We ran PET-OMat-S (machine-learned potential) on Ga4Al2P3As3 [No. 115] and found that its elastic constant C44 is 54.98 GPa, its Poisson's ratio from the Hill-averaged bulk and shear moduli is 0.241, its HV (empirical estimate) is 6.513 GPa, its longitudinal wave speed cL in a polycrystal is 5.586 km/s, its transverse acoustic velocity vT in polycrystalline form is 3.264 km/s and its θD from the mean sound velocity is 383.2 K.
We ran MACE-MPA-0 (machine-learned potential) on YNi2Al [P63/mmc] and found that its elastic constant C44 is 46.73 GPa, its Poisson's ratio from the Hill-averaged bulk and shear moduli is 0.259, its longitudinal wave speed cL in a polycrystal is 5.103 km/s, its transverse acoustic velocity vT in polycrystalline form is 2.909 km/s and its θD from the mean sound velocity is 375.2 K.
When CdZn6Te7 [No. 160] is calculated with MACE-MPA-0 (machine-learned potential), the elastic constant C44 is 15.81 GPa, the Poisson's ratio from the Hill-averaged bulk and shear moduli is 0.314, the longitudinal wave speed cL in a polycrystal is 3.566 km/s, the transverse acoustic velocity vT in polycrystalline form is 1.856 km/s and the θD from the mean sound velocity is 197.2 K.
We ran PET-OMAD-S (machine-learned potential) on In6P3AsSb2 [No. 156] and found that its elastic constant C44 is 20.63 GPa, its Poisson's ratio from the Hill-averaged bulk and shear moduli is 0.311, its HV (empirical estimate) is 3.412 GPa, its longitudinal wave speed cL in a polycrystal is 3.948 km/s, its transverse acoustic velocity vT in polycrystalline form is 2.066 km/s and its θD from the mean sound velocity is 224.6 K.
When Pd4ZnGaP [No. 123] is calculated with PET-OMat-S (machine-learned potential), the elastic constant C44 is 40.92 GPa, the Poisson's ratio from the Hill-averaged bulk and shear moduli is 0.364, the longitudinal wave speed cL in a polycrystal is 4.631 km/s, the transverse acoustic velocity vT in polycrystalline form is 2.141 km/s and the θD from the mean sound velocity is 290.4 K.
When CsRb2Na3Sb2 [No. 166] is calculated with MACE-MPA-0 (machine-learned potential), the elastic constant C44 is 7.44 GPa, the Poisson's ratio from the Hill-averaged bulk and shear moduli is 0.299, the longitudinal wave speed cL in a polycrystal is 2.558 km/s, the transverse acoustic velocity vT in polycrystalline form is 1.368 km/s and the θD from the mean sound velocity is 128.1 K.
We ran DFT-r2SCAN on SrIrF6 [No. 148] (remark: doubtful: it relaxed to a cell whose proportions differ from the given one's by over 8%) and found that its elastic constant C44 is 17.37 GPa, its max. atomic spin moment ms is 0.605 Bohr magnetons, its Poisson's ratio from the Hill-averaged bulk and shear moduli is 0.310, its longitudinal wave speed cL in a polycrystal is 2.019 km/s, its transverse acoustic velocity vT in polycrystalline form is 1.059 km/s and its θD from the mean sound velocity is 140.1 K.
When zircon-type yttrium arsenate [No. 141] is calculated with DFT-r2SCAN, the elastic constant C44 is 65.96 GPa, the highest Γ-point phonon frequency of the simulation cell is 895.2 1/cm, the Poisson's ratio from the Hill-averaged bulk and shear moduli is 0.315, the longitudinal wave speed cL in a polycrystal is 6.779 km/s, the transverse acoustic velocity vT in polycrystalline form is 3.522 km/s and the θD from the mean sound velocity is 497.1 K.
We ran MACE-MPA-0 (machine-learned potential) on GaGePb [No. 166] and found that its elastic constant C44 is 14.07 GPa, its Poisson's ratio from the Hill-averaged bulk and shear moduli is 0.399, its longitudinal wave speed cL in a polycrystal is 2.632 km/s, its transverse acoustic velocity vT in polycrystalline form is 1.079 km/s and its θD from the mean sound velocity is 118.3 K.
When La3O4Br [No. 123] is calculated with PET-MAD-S 1.6 (machine-learned potential), the elastic constant C44 is 6.28 GPa and the Poisson's ratio from the Hill-averaged bulk and shear moduli is 0.343.
When MnAlSi [I4mm] is calculated with PET-OMat-S (machine-learned potential), the elastic constant C44 is 182.7 GPa, the Poisson's ratio from the Hill-averaged bulk and shear moduli is 0.206, the longitudinal wave speed cL in a polycrystal is 8.393 km/s, the transverse acoustic velocity vT in polycrystalline form is 5.106 km/s and the θD from the mean sound velocity is 730.1 K.
When Cd2Zn4S5Se [No. 160] is calculated with PET-MAD-S 1.6 (machine-learned potential), the elastic constant C44 is 20.72 GPa, the Poisson's ratio from the Hill-averaged bulk and shear moduli is 0.332, the longitudinal wave speed cL in a polycrystal is 4.657 km/s, the transverse acoustic velocity vT in polycrystalline form is 2.336 km/s and the θD from the mean sound velocity is 278.6 K.
When Ca2CoO3 [No. 164] is calculated with PET-OMat-S (machine-learned potential), the elastic constant C44 is 67.47 GPa, the Poisson's ratio from the Hill-averaged bulk and shear moduli is 0.283, the longitudinal wave speed cL in a polycrystal is 6.949 km/s, the transverse acoustic velocity vT in polycrystalline form is 3.820 km/s and the θD from the mean sound velocity is 546.2 K.
We ran DFT-PBEsol on RbBaHgAs [No. 216] and found that its elastic constant C44 is 19.14 GPa, its Poisson's ratio from the Hill-averaged bulk and shear moduli is 0.254, its longitudinal wave speed cL in a polycrystal is 2.799 km/s, its transverse acoustic velocity vT in polycrystalline form is 1.607 km/s and its θD from the mean sound velocity is 166.6 K.
We ran DFT-PBEsol on YScTe [No. 129] and found that its elastic constant C44 is 42.58 GPa, its Drude ħω_p (rms average over x, y and z) is 3.206 eV, its basal-plane Drude plasma energy ħω_p is 3.435 eV, its Drude plasma energy ħω_p along the c axis is 2.689 eV, its orientation-averaged ρλ product is 15.90 10⁻¹⁶ Ω m² and its ab-plane ρ × λ is 14.46 10⁻¹⁶ Ω m².
We ran PET-OMat-S (machine-learned potential) on HfZr2Ag [No. 123] and found that its elastic constant C44 is 67.58 GPa, its Poisson's ratio from the Hill-averaged bulk and shear moduli is 0.320, its longitudinal wave speed cL in a polycrystal is 4.142 km/s, its transverse acoustic velocity vT in polycrystalline form is 2.131 km/s and its θD from the mean sound velocity is 255.3 K.
When ThOHCl [No. 166] is calculated with SevenNet-0+D3(BJ) (machine-learned potential), the elastic constant C44 is 4.33 GPa and the Poisson's ratio from the Hill-averaged bulk and shear moduli is 0.298.
When Y2Ga [I4/mmm] is calculated with MACE-MPA-0 (machine-learned potential), the elastic constant C44 is 34.45 GPa, the Poisson's ratio from the Hill-averaged bulk and shear moduli is 0.296, the longitudinal wave speed cL in a polycrystal is 4.129 km/s, the transverse acoustic velocity vT in polycrystalline form is 2.222 km/s and the θD from the mean sound velocity is 247.1 K.
When CaAuZn2Pb [No. 107] is calculated with MACE-MPA-0 (machine-learned potential), the elastic constant C44 is 15.31 GPa and the Poisson's ratio from the Hill-averaged bulk and shear moduli is 0.379.
We ran DFT-PBEsol on KNaSe6At2 [No. 146] and found that its elastic constant C44 is 1.71 GPa.
When Sc2Ga2AlN5 [R3m] is calculated with PET-OMat-S (machine-learned potential), the elastic constant C44 is 42.66 GPa, the Poisson's ratio from the Hill-averaged bulk and shear moduli is 0.309, the longitudinal wave speed cL in a polycrystal is 7.482 km/s, the transverse acoustic velocity vT in polycrystalline form is 3.934 km/s and the θD from the mean sound velocity is 561.1 K.
We ran PET-OMat-S (machine-learned potential) on LuZr3 [No. 123] and found that its elastic constant C44 is 35.26 GPa, its Poisson's ratio from the Hill-averaged bulk and shear moduli is 0.345, its longitudinal wave speed cL in a polycrystal is 3.615 km/s, its transverse acoustic velocity vT in polycrystalline form is 1.758 km/s and its θD from the mean sound velocity is 202.5 K.
We ran DFT-PBEsol on CrAg3Se4 [P-43m] and found that its elastic constant C44 is 5.08 GPa, its max. atomic spin moment ms is 1.491 Bohr magnetons, its Poisson's ratio from the Hill-averaged bulk and shear moduli is 0.363, its longitudinal wave speed cL in a polycrystal is 2.575 km/s, its transverse acoustic velocity vT in polycrystalline form is 1.194 km/s and its θD from the mean sound velocity is 131.8 K.
When HgZnGe2Bi4 [No. 82] is calculated with SevenNet-l3i5 (machine-learned potential), the elastic constant C44 is 6.03 GPa, the Poisson's ratio from the Hill-averaged bulk and shear moduli is 0.428, the longitudinal wave speed cL in a polycrystal is 2.389 km/s, the transverse acoustic velocity vT in polycrystalline form is 0.845 km/s and the θD from the mean sound velocity is 87.24 K.
When BaNbCuAs2 [I-4m2] is calculated with MACE-MPA-0 (machine-learned potential), the elastic constant C44 is 34.23 GPa, the Poisson's ratio from the Hill-averaged bulk and shear moduli is 0.295, the longitudinal wave speed cL in a polycrystal is 4.267 km/s, the transverse acoustic velocity vT in polycrystalline form is 2.302 km/s and the θD from the mean sound velocity is 269.6 K.
We ran PET-OMAD-S (machine-learned potential) on In3Al2NAs4 [No. 160] and found that its elastic constant C44 is 24.17 GPa, its Poisson's ratio from the Hill-averaged bulk and shear moduli is 0.312, its HV (empirical estimate) is 4.324 GPa, its longitudinal wave speed cL in a polycrystal is 4.532 km/s, its transverse acoustic velocity vT in polycrystalline form is 2.371 km/s and its θD from the mean sound velocity is 276.8 K.
When InGa3PSb3 [No. 160] is calculated with PET-OMat-S (machine-learned potential), the elastic constant C44 is 24.42 GPa, the Poisson's ratio from the Hill-averaged bulk and shear moduli is 0.259, the HV (empirical estimate) is 4.047 GPa, the longitudinal wave speed cL in a polycrystal is 4.006 km/s, the transverse acoustic velocity vT in polycrystalline form is 2.284 km/s and the θD from the mean sound velocity is 245.7 K.
When HfNbV2N4 [P3m1] is calculated with SevenNet-l3i5 (machine-learned potential) (remark: doubtful: it relaxed to a cell whose proportions differ from the given one's by over 8%), the elastic constant C44 is 20.31 GPa, the Poisson's ratio from the Hill-averaged bulk and shear moduli is 0.410, the longitudinal wave speed cL in a polycrystal is 6.619 km/s, the transverse acoustic velocity vT in polycrystalline form is 2.590 km/s and the θD from the mean sound velocity is 404.2 K.
When Sr3Ca3SnS8 [No. 166] is calculated with PET-OMAD-S (machine-learned potential), the elastic constant C44 is 36.23 GPa, the Poisson's ratio from the Hill-averaged bulk and shear moduli is 0.248, the longitudinal wave speed cL in a polycrystal is 5.212 km/s, the transverse acoustic velocity vT in polycrystalline form is 3.018 km/s and the θD from the mean sound velocity is 338.8 K.
When Hf3SSe5 [No. 157] is calculated with PET-OMAD-S+D3(BJ) (machine-learned potential), the elastic constant C44 is 23.89 GPa, the highest Γ-point phonon frequency of the simulation cell is 295.4 1/cm and the Poisson's ratio from the Hill-averaged bulk and shear moduli is 0.200.
We ran MACE-MPA-0 (machine-learned potential) on YPdZnSi2 [No. 119] and found that its elastic constant C44 is 58.42 GPa, its Poisson's ratio from the Hill-averaged bulk and shear moduli is 0.285, its longitudinal wave speed cL in a polycrystal is 5.381 km/s, its transverse acoustic velocity vT in polycrystalline form is 2.949 km/s and its θD from the mean sound velocity is 380.2 K.
When ordered FeSn0.5Ge0.5 [No. 225] is calculated with DFT-PBEsol, the elastic constant C44 is 5.87 GPa and the Poisson's ratio from the Hill-averaged bulk and shear moduli is 0.435.